Simulation summary

formula, functional, r2SCAN full-QHA average linear CTE at 300 K [ppm/°C], "proportion of the positive part of the thermal expansion coefficient α at 300 K cancelled by phonons with Grüneisen parameter γ < 0, from the r2SCAN functional [%]"
FeB-type manganese monoboride, r²SCAN, 7.2, 0.00